With r2SCAN+rVV10//rev-vdW-DF2, we obtain for the reaction Ir(EtCp)(chd)* → Ir(chd)* + (EtCp)* on Ir(111) precovered with 3.7 NH per nm² (1.61 nm² cell, chd: 1,3-cyclohexadiene) (remark: the same calculation in rev-vdW-DF2 missed its lab check on clean surfaces' barriers; the layer has a lower arrangement that the search missed; the search may have missed a lower arrangement of the layer; any barrier to entering the layer is left out; DFT didn't follow the whole path; the saddle is mainly another motion than the bond's breaking) a transition-state energy referenced to the vapour-phase reactant of -0.27 eV.